DFT results

PBEsol predicts that the (001) surface plane of γ-lithium aluminium oxide (t_film = 9.4 Å) has a surface formation energy of 1.73 J/m².